Relaxed structures from a DFT study of Ta(NMe2)5 adsorbed on hydroxylated wurtzite ZnO(10-10), with 3.0 terminal OH, 3.0 bridging OH and 3.0 H2O per nm²

They can include metastable forms and reference structures, such as a clean host or a free molecule. Learned potentials proposed many of the starting structures, and made any amorphous part.

A slab (C10H62N5O80TaZn64), relaxed in r2SCAN+rVV10 with the first 88 atoms held:
222
Lattice="12.9027 0 0 0 10.3924 0 0 0 38" pbc="T T F"
H 1.854 4.167 5.003
H 8.318 4.17 5.008
H 1.847 9.373 5
H 8.319 9.37 5.009
H 6.069 4.037 5.57
H 12.515 4.037 5.569
H 6.075 9.238 5.571
H 12.517 9.236 5.568
O 1.286 4.003 5.761
O 5.088 4.026 5.765
O 7.744 4.007 5.762
O 11.533 4.026 5.764
O 1.282 9.206 5.76
O 5.092 9.226 5.764
O 7.747 9.205 5.763
O 11.533 9.224 5.76
H 4.942 3.122 6.176
H 11.389 3.121 6.174
H 4.946 8.321 6.171
H 11.388 8.32 6.169
H 1.544 2.453 6.562
H 7.999 2.456 6.565
H 1.546 7.647 6.561
H 8.002 7.651 6.565
O 4.84 1.925 7.349
O 11.291 1.925 7.347
Zn 1.596 5.087 7.326
Zn 8.048 5.091 7.327
O 4.841 7.121 7.347
O 11.292 7.121 7.347
Zn 1.595 10.286 7.326
Zn 8.048 10.287 7.33
Zn 4.858 0.016 7.388
Zn 11.307 0.016 7.384
O 1.598 1.899 7.387
O 8.049 1.902 7.389
Zn 4.857 5.213 7.388
Zn 11.308 5.212 7.388
O 1.599 7.095 7.386
O 8.051 7.097 7.39
Zn 3.285 2.573 8.286
Zn 6.37 2.577 8.334
Zn 9.738 2.574 8.288
Zn 12.822 2.575 8.333
O 3.223 4.545 8.29
O 9.675 4.546 8.292
Zn 3.287 7.769 8.285
Zn 6.372 7.772 8.333
Zn 9.739 7.77 8.288
Zn 12.823 7.772 8.332
O 3.223 9.742 8.289
O 9.676 9.742 8.292
O 0.008 4.541 8.365
O 6.46 4.542 8.366
O 0.007 9.737 8.365
O 6.46 9.737 8.367
O 3.217 1.942 10.145
O 9.669 1.943 10.146
O 3.217 7.139 10.144
O 9.669 7.139 10.147
O 0 1.941 10.18
O 6.451 1.942 10.181
Zn 0.002 5.164 10.217
Zn 3.221 5.161 10.169
Zn 6.453 5.164 10.218
Zn 9.673 5.161 10.171
O 0 7.138 10.18
O 6.451 7.138 10.181
Zn 0.001 10.359 10.217
Zn 3.221 10.357 10.169
Zn 6.452 10.36 10.218
Zn 9.673 10.357 10.171
Zn 1.617 2.58 11.08
Zn 4.825 2.575 11.082
Zn 8.068 2.58 11.08
Zn 11.278 2.576 11.082
O 1.624 4.546 11.136
O 4.824 4.545 11.131
O 8.075 4.546 11.136
O 11.277 4.545 11.132
Zn 1.617 7.777 11.079
Zn 4.826 7.771 11.081
Zn 8.068 7.777 11.08
Zn 11.279 7.772 11.082
O 1.623 9.742 11.136
O 4.824 9.74 11.131
O 8.075 9.743 11.136
O 11.276 9.74 11.132
O 1.601 1.963 12.948
O 4.846 1.96 12.958
O 8.044 1.961 12.951
O 11.291 1.959 12.953
Zn 1.61 5.192 12.988
Zn 4.845 5.183 12.985
Zn 8.056 5.191 12.99
Zn 11.29 5.186 12.984
O 1.6 7.16 12.952
O 4.846 7.156 12.958
O 8.046 7.159 12.954
O 11.291 7.157 12.958
Zn 1.611 10.387 12.986
Zn 4.845 10.379 12.985
Zn 8.055 10.385 12.99
Zn 11.289 10.379 12.983
Zn 3.219 2.586 13.871
Zn 6.451 2.578 13.926
Zn 9.664 2.586 13.868
Zn 12.901 2.585 13.901
O 0.002 4.562 13.925
O 3.223 4.559 13.904
O 6.454 4.557 13.936
O 9.671 4.559 13.904
Zn 3.22 7.777 13.877
Zn 6.45 7.775 13.927
Zn 9.665 7.776 13.882
Zn 12.9 7.776 13.914
O 9.67 9.748 13.897
O 0.004 9.752 13.915
O 3.223 9.75 13.899
O 6.452 9.754 13.936
O 3.205 1.96 15.717
O 9.658 1.96 15.711
O 3.214 7.158 15.728
O 9.655 7.155 15.733
Zn 3.298 10.387 15.741
Zn 9.74 10.387 15.74
O 6.449 1.963 15.805
O 12.899 1.967 15.772
Zn 3.303 5.194 15.75
Zn 6.389 5.185 15.797
Zn 9.744 5.191 15.751
Zn 12.835 5.192 15.783
O 6.451 7.158 15.806
O 12.897 7.163 15.793
Zn 6.388 10.381 15.799
Zn 12.841 10.388 15.767
Zn 1.613 2.512 16.747
Zn 4.811 2.636 16.694
Zn 11.266 2.645 16.67
O 1.618 4.518 16.69
O 4.832 4.544 16.74
O 8.074 4.503 16.701
O 11.283 4.55 16.733
Zn 4.818 7.826 16.711
Zn 11.263 7.825 16.702
O 1.617 9.712 16.686
O 4.827 9.736 16.734
O 8.074 9.706 16.695
O 11.288 9.733 16.704
Zn 8.082 2.494 16.781
Zn 1.621 7.706 16.76
Zn 8.073 7.706 16.786
H 1.667 5.071 17.515
H 8.121 5.051 17.529
H 1.655 10.269 17.509
H 8.138 10.283 17.513
H 11.21 0.516 17.808
H 4.68 0.525 17.868
H 4.731 5.739 17.926
H 11.18 5.74 17.914
O 11.086 1.418 18.247
O 1.889 1.427 18.318
O 4.524 1.43 18.283
O 8.412 1.369 18.309
O 1.926 6.626 18.328
O 4.584 6.642 18.336
O 8.38 6.614 18.348
O 11.038 6.643 18.331
H 3.54 1.445 18.477
H 10.118 1.421 18.494
H 3.601 6.654 18.526
H 10.058 6.656 18.533
H 7.819 1.531 19.061
H 1.308 1.596 19.066
H 1.346 6.788 19.077
H 7.799 6.777 19.096
H 6.581 3.558 19.211
H 6.894 9.095 19.412
H 11.101 9.59 19.501
H 9.347 9.385 19.634
H 6.189 0.309 19.693
H 8.255 3.759 19.784
C 7.226 3.597 20.108
H 10.688 4.034 20.171
C 10.272 9.452 20.209
C 6.479 9.774 20.18
H 11.301 2.381 20.338
H 5.028 2.232 20.5
H 5.567 9.286 20.557
H 6.898 4.478 20.679
H 10.445 8.485 20.705
N 7.109 2.382 20.893
C 10.937 3.239 20.894
H 12.311 0.467 21.072
N 10.219 0.144 21.171
H 8.068 7.988 21.206
N 7.431 10.011 21.241
C 5.729 2.24 21.343
H 11.751 3.635 21.521
Ta 8.595 1.231 21.731
N 9.787 2.885 21.698
H 9.142 4.905 21.749
C 11.515 0.274 21.809
H 5.594 1.314 21.901
C 7.717 8.753 21.914
H 5.454 3.079 22
H 11.784 9.738 22.334
C 9.331 4.061 22.425
H 6.813 8.357 22.397
H 11.521 1.09 22.532
H 8.488 8.879 22.676
H 8.412 3.853 22.977
H 10.095 4.391 23.143
H 6.486 0.207 23.658
N 8.37 1.141 23.701
H 10.209 2.045 24.172
C 7.214 0.577 24.376
C 9.359 1.582 24.669
H 6.727 1.33 25.01
H 7.51 10.134 25.027
H 9.724 0.738 25.27
H 8.925 2.316 25.363

A slab (C10H62N5O80TaZn64), relaxed in r2SCAN+rVV10 with the first 88 atoms held:
222
Lattice="12.9027 0 0 0 10.3924 0 0 0 38" pbc="T T F"
H 1.854 4.167 5.003
H 8.318 4.17 5.008
H 1.847 9.373 5
H 8.319 9.37 5.009
H 6.069 4.037 5.57
H 12.515 4.037 5.569
H 6.075 9.238 5.571
H 12.517 9.236 5.568
O 1.286 4.003 5.761
O 5.088 4.026 5.765
O 7.744 4.007 5.762
O 11.533 4.026 5.764
O 1.282 9.206 5.76
O 5.092 9.226 5.764
O 7.747 9.205 5.763
O 11.533 9.224 5.76
H 4.942 3.122 6.176
H 11.389 3.121 6.174
H 4.946 8.321 6.171
H 11.388 8.32 6.169
H 1.544 2.453 6.562
H 7.999 2.456 6.565
H 1.546 7.647 6.561
H 8.002 7.651 6.565
O 4.84 1.925 7.349
O 11.291 1.925 7.347
Zn 1.596 5.087 7.326
Zn 8.048 5.091 7.327
O 4.841 7.121 7.347
O 11.292 7.121 7.347
Zn 1.595 10.286 7.326
Zn 8.048 10.287 7.33
Zn 4.858 0.016 7.388
Zn 11.307 0.016 7.384
O 1.598 1.899 7.387
O 8.049 1.902 7.389
Zn 4.857 5.213 7.388
Zn 11.308 5.212 7.388
O 1.599 7.095 7.386
O 8.051 7.097 7.39
Zn 3.285 2.573 8.286
Zn 6.37 2.577 8.334
Zn 9.738 2.574 8.288
Zn 12.822 2.575 8.333
O 3.223 4.545 8.29
O 9.675 4.546 8.292
Zn 3.287 7.769 8.285
Zn 6.372 7.772 8.333
Zn 9.739 7.77 8.288
Zn 12.823 7.772 8.332
O 3.223 9.742 8.289
O 9.676 9.742 8.292
O 0.008 4.541 8.365
O 6.46 4.542 8.366
O 0.007 9.737 8.365
O 6.46 9.737 8.367
O 3.217 1.942 10.145
O 9.669 1.943 10.146
O 3.217 7.139 10.144
O 9.669 7.139 10.147
O 0 1.941 10.18
O 6.451 1.942 10.181
Zn 0.002 5.164 10.217
Zn 3.221 5.161 10.169
Zn 6.453 5.164 10.218
Zn 9.673 5.161 10.171
O 0 7.138 10.18
O 6.451 7.138 10.181
Zn 0.001 10.359 10.217
Zn 3.221 10.357 10.169
Zn 6.452 10.36 10.218
Zn 9.673 10.357 10.171
Zn 1.617 2.58 11.08
Zn 4.825 2.575 11.082
Zn 8.068 2.58 11.08
Zn 11.278 2.576 11.082
O 1.624 4.546 11.136
O 4.824 4.545 11.131
O 8.075 4.546 11.136
O 11.277 4.545 11.132
Zn 1.617 7.777 11.079
Zn 4.826 7.771 11.081
Zn 8.068 7.777 11.08
Zn 11.279 7.772 11.082
O 1.623 9.742 11.136
O 4.824 9.74 11.131
O 8.075 9.743 11.136
O 11.276 9.74 11.132
O 11.288 1.956 12.937
O 1.633 1.964 12.959
O 4.832 1.959 12.967
O 8.031 1.963 12.952
Zn 1.63 5.189 12.989
Zn 4.836 5.181 12.986
Zn 8.046 5.19 12.99
Zn 11.287 5.191 12.977
O 1.617 7.158 12.954
O 4.837 7.156 12.961
O 8.037 7.159 12.954
O 11.291 7.158 12.954
Zn 1.629 10.386 12.992
Zn 4.834 10.377 12.99
Zn 8.043 10.385 12.991
Zn 11.291 10.379 12.975
Zn 9.663 2.589 13.843
Zn 0.002 2.595 13.854
Zn 3.232 2.56 13.948
Zn 6.435 2.578 13.932
O 3.229 4.537 13.919
O 0.005 4.569 13.902
O 6.446 4.558 13.939
O 9.669 4.56 13.892
Zn 0.005 7.768 13.9
Zn 3.223 7.792 13.895
Zn 6.442 7.774 13.929
Zn 9.662 7.777 13.867
O 0.007 9.74 13.888
O 9.669 9.746 13.877
O 6.442 9.753 13.941
O 3.227 9.768 13.951
O 9.677 1.959 15.681
O 12.878 1.963 15.701
Zn 9.755 5.191 15.737
O 3.22 7.146 15.74
O 9.663 7.152 15.716
Zn 9.756 10.388 15.714
Zn 12.831 10.388 15.729
Zn 6.369 0.001 15.804
O 3.235 1.968 15.835
O 6.433 1.976 15.811
Zn 3.311 5.175 15.759
Zn 6.375 5.171 15.802
Zn 12.83 5.184 15.761
O 6.439 7.147 15.808
O 12.899 7.154 15.778
Zn 3.306 10.386 15.822
Zn 11.277 2.632 16.642
O 8.079 9.705 16.641
Zn 1.573 2.497 16.739
Zn 8.092 2.493 16.725
O 1.611 4.506 16.666
O 8.081 4.509 16.682
O 11.287 4.541 16.724
Zn 4.817 7.838 16.715
Zn 11.27 7.83 16.678
O 1.593 9.7 16.672
O 11.291 9.739 16.701
O 4.83 4.532 16.777
Zn 1.615 7.702 16.751
Zn 8.075 7.711 16.752
O 4.845 9.744 16.792
Zn 4.843 2.604 16.857
H 8.188 10.297 17.442
H 1.645 5.063 17.488
H 8.137 5.051 17.51
H 1.49 10.288 17.477
H 11.234 0.524 17.832
H 4.716 5.716 17.876
H 11.192 5.742 17.895
H 4.889 0.613 18.117
O 8.521 1.372 18.226
O 1.293 1.38 18.278
O 11.114 1.426 18.274
O 1.902 6.597 18.315
O 4.566 6.61 18.33
O 8.4 6.646 18.328
O 11.051 6.645 18.311
H 10.119 1.44 18.455
O 4.905 1.511 18.532
H 3.579 6.617 18.5
H 10.068 6.663 18.503
H 0.386 1.454 18.6
H 6.955 3.08 18.919
H 7.897 1.343 18.975
H 3.554 3.872 18.994
H 2.849 10.345 19.029
H 6.318 4.72 19.099
H 1.32 6.771 19.06
H 7.837 6.823 19.087
H 3.382 8.675 19.248
H 6.453 9.372 19.304
H 1.823 3.923 19.421
H 8.203 9.615 19.511
H 2.522 1.792 19.571
C 6.736 3.863 19.642
C 2.833 3.732 19.8
C 3.103 9.598 19.773
C 7.229 9.669 20.014
H 7.69 4.187 20.086
N 2.919 2.362 20.334
H 2.19 9.371 20.35
N 6.985 0.623 20.516
Ta 5.124 1.465 20.64
H 3.043 4.458 20.583
N 4.183 10.045 20.623
N 5.81 3.385 20.653
H 7.254 8.932 20.829
H 9.052 0.855 20.876
H 5.031 5.329 20.889
H 4.932 8.097 20.9
H 0.963 2.587 21.121
C 8.089 1.032 21.374
C 1.949 2.221 21.43
C 5.427 4.503 21.493
C 4.575 8.948 21.494
H 8.021 2.094 21.607
H 1.859 1.173 21.706
H 6.296 4.9 22.04
H 3.722 8.586 22.087
H 4.674 4.206 22.222
H 5.364 9.252 22.181
H 8.098 0.471 22.32
H 2.282 2.789 22.299
N 4.946 1.539 22.667
H 3.301 0.245 22.907
H 6.606 2.803 23.007
C 3.984 0.841 23.503
C 5.848 2.256 23.558
H 3.393 1.549 24.102
H 4.495 0.176 24.214
H 6.355 1.553 24.233
H 5.301 2.968 24.194

A slab (C10H62N5O80TaZn64), relaxed in r2SCAN+rVV10 with the first 88 atoms held:
222
Lattice="12.9027 0 0 0 10.3924 0 0 0 38" pbc="T T F"
H 1.854 4.167 5.003
H 8.318 4.17 5.008
H 1.847 9.373 5
H 8.319 9.37 5.009
H 6.069 4.037 5.57
H 12.515 4.037 5.569
H 6.075 9.238 5.571
H 12.517 9.236 5.568
O 1.286 4.003 5.761
O 5.088 4.026 5.765
O 7.744 4.007 5.762
O 11.533 4.026 5.764
O 1.282 9.206 5.76
O 5.092 9.226 5.764
O 7.747 9.205 5.763
O 11.533 9.224 5.76
H 4.942 3.122 6.176
H 11.389 3.121 6.174
H 4.946 8.321 6.171
H 11.388 8.32 6.169
H 1.544 2.453 6.562
H 7.999 2.456 6.565
H 1.546 7.647 6.561
H 8.002 7.651 6.565
O 4.84 1.925 7.349
O 11.291 1.925 7.347
Zn 1.596 5.087 7.326
Zn 8.048 5.091 7.327
O 4.841 7.121 7.347
O 11.292 7.121 7.347
Zn 1.595 10.286 7.326
Zn 8.048 10.287 7.33
Zn 4.858 0.016 7.388
Zn 11.307 0.016 7.384
O 1.598 1.899 7.387
O 8.049 1.902 7.389
Zn 4.857 5.213 7.388
Zn 11.308 5.212 7.388
O 1.599 7.095 7.386
O 8.051 7.097 7.39
Zn 3.285 2.573 8.286
Zn 6.37 2.577 8.334
Zn 9.738 2.574 8.288
Zn 12.822 2.575 8.333
O 3.223 4.545 8.29
O 9.675 4.546 8.292
Zn 3.287 7.769 8.285
Zn 6.372 7.772 8.333
Zn 9.739 7.77 8.288
Zn 12.823 7.772 8.332
O 3.223 9.742 8.289
O 9.676 9.742 8.292
O 0.008 4.541 8.365
O 6.46 4.542 8.366
O 0.007 9.737 8.365
O 6.46 9.737 8.367
O 3.217 1.942 10.145
O 9.669 1.943 10.146
O 3.217 7.139 10.144
O 9.669 7.139 10.147
O 0 1.941 10.18
O 6.451 1.942 10.181
Zn 0.002 5.164 10.217
Zn 3.221 5.161 10.169
Zn 6.453 5.164 10.218
Zn 9.673 5.161 10.171
O 0 7.138 10.18
O 6.451 7.138 10.181
Zn 0.001 10.359 10.217
Zn 3.221 10.357 10.169
Zn 6.452 10.36 10.218
Zn 9.673 10.357 10.171
Zn 1.617 2.58 11.08
Zn 4.825 2.575 11.082
Zn 8.068 2.58 11.08
Zn 11.278 2.576 11.082
O 1.624 4.546 11.136
O 4.824 4.545 11.131
O 8.075 4.546 11.136
O 11.277 4.545 11.132
Zn 1.617 7.777 11.079
Zn 4.826 7.771 11.081
Zn 8.068 7.777 11.08
Zn 11.279 7.772 11.082
O 1.623 9.742 11.136
O 4.824 9.74 11.131
O 8.075 9.743 11.136
O 11.276 9.74 11.132
O 1.607 7.154 12.948
O 11.288 7.151 12.949
O 1.623 1.967 12.964
O 4.832 1.966 12.969
O 8.04 1.965 12.953
O 11.29 1.961 12.95
Zn 1.622 5.184 12.992
Zn 4.835 5.18 12.988
Zn 8.054 5.19 12.99
Zn 11.288 5.182 12.982
O 4.839 7.155 12.957
O 8.043 7.158 12.951
Zn 1.617 10.389 12.987
Zn 4.833 10.385 12.984
Zn 8.049 10.387 12.988
Zn 11.291 10.384 12.974
Zn 0.003 2.585 13.892
Zn 3.225 2.568 13.943
Zn 6.443 2.587 13.922
Zn 9.664 2.585 13.868
O 3.226 4.543 13.921
O 0.003 4.559 13.912
O 6.451 4.566 13.939
O 9.668 4.556 13.904
Zn 3.217 7.79 13.876
Zn 6.446 7.777 13.916
Zn 9.666 7.776 13.869
Zn 12.9 7.768 13.894
O 0.002 9.743 13.896
O 9.673 9.747 13.878
O 3.222 9.766 13.925
O 6.443 9.755 13.924
Zn 9.758 0 15.715
O 9.664 1.964 15.715
O 3.207 7.141 15.716
O 9.663 7.144 15.714
Zn 12.833 10.385 15.744
Zn 3.285 0.011 15.783
Zn 6.37 0.009 15.78
O 3.234 1.982 15.83
O 6.445 1.981 15.798
O 12.89 1.962 15.752
Zn 3.303 5.171 15.767
Zn 6.384 5.185 15.801
Zn 9.752 5.181 15.752
Zn 12.832 5.169 15.774
O 12.886 7.141 15.763
O 6.446 7.161 15.798
O 8.077 9.711 16.62
Zn 11.272 2.623 16.676
O 1.609 4.486 16.688
O 8.074 4.503 16.713
O 11.285 4.533 16.739
Zn 1.603 7.712 16.718
Zn 8.08 7.72 16.746
Zn 4.806 7.85 16.659
Zn 11.269 7.826 16.674
O 1.602 9.697 16.655
O 11.287 9.736 16.707
O 4.825 9.761 16.744
Zn 1.593 2.471 16.808
Zn 8.075 2.488 16.775
Zn 4.859 2.636 16.804
O 4.841 4.559 16.774
H 8.163 10.295 17.434
H 1.639 5.057 17.5
H 8.133 5.056 17.533
H 1.537 10.29 17.477
H 11.205 0.507 17.848
H 11.206 5.743 17.901
H 4.694 5.788 17.915
H 4.827 0.67 18.091
O 1.438 1.267 18.315
O 8.43 1.327 18.268
O 11.078 1.404 18.299
O 1.858 6.63 18.294
O 11.068 6.648 18.312
O 4.524 6.697 18.311
O 8.422 6.663 18.325
H 10.097 1.408 18.5
O 4.912 1.558 18.507
H 3.537 6.701 18.475
H 10.083 6.67 18.499
H 3.417 3.523 18.613
H 6.076 9.688 18.606
H 0.562 1.338 18.713
H 7.777 1.327 18.984
H 1.224 6.758 19.005
H 3.955 9.314 18.978
H 7.896 6.881 19.099
H 7.667 9.313 19.282
H 6.63 5.074 19.394
H 1.882 3.545 19.504
C 6.612 9.497 19.533
H 2.776 0.823 19.624
C 2.952 3.798 19.559
H 3.014 4.891 19.649
H 2.403 8.864 19.697
H 8.485 3.597 19.912
C 3.379 9.32 19.902
H 6.221 8.558 19.957
C 6.174 4.709 20.324
H 5.106 4.88 20.268
N 3.225 0.304 20.393
N 6.499 0.202 20.48
N 6.479 3.302 20.524
Ta 5.148 1.81 20.568
H 3.899 8.708 20.641
N 3.592 3.145 20.679
C 7.913 3.179 20.752
H 8.217 2.145 20.885
H 1.241 0.009 21.076
H 6.588 5.314 21.145
H 8.454 10.215 21.179
C 2.217 0.319 21.467
C 7.425 10.285 21.562
H 8.199 3.744 21.651
H 1.882 3.61 21.834
H 2.133 1.318 21.884
C 2.981 3.667 21.888
H 3.227 4.734 22.026
H 7.196 9.311 22.021
H 7.405 0.652 22.341
H 2.502 10.017 22.256
N 5.194 1.582 22.565
H 4.72 9.93 22.585
H 3.309 3.123 22.769
H 5.814 3.546 22.996
C 4.895 0.359 23.28
C 5.659 2.593 23.498
H 5.729 0.074 23.936
H 4.008 0.473 23.92
H 6.606 2.286 23.968
H 4.937 2.746 24.313
